Simulation summary

2H-GaAs, +3.6% shear strain between [0001] and [1-100] by PBEsol -> theoretical band gap Eg 0.34 eV [observed: unstrained GaAs (phase not stated): band gap = 1.42 eV (298 K, direct, intrinsic)]